Simulation summary

crystal & case & functional & remark & log10[k(250 °C)/s⁻¹] for the adsorbed precursor state reacting \\
\hline
amorphous HfO$_2$ with 6.7 OH per 100 Å² of surface & reaction O-H* + ZrCp(NMe2)3 → O-Zr(C5H5)(NMe2)2* + HNMe2 (ZrCp(NMe2)3 = (cyclopentadienyl)tris(dimethylamido)zirconium) at a full inhibitor layer of butanethiol (bound by BuSH + OH* → C4H9S* + H2O; 3.3 per nm²), A = 1.19 nm², P = 10 Pa & transition-state theory on rev-vdW-DF2//r2SCAN+rVV10 & not checked against measurements; a surface atom is drawn up, over an unknown barrier; from a constrained structure, not a true saddle; one patch of a glass that a learned potential made; with estimated vibrations & -6.0 \\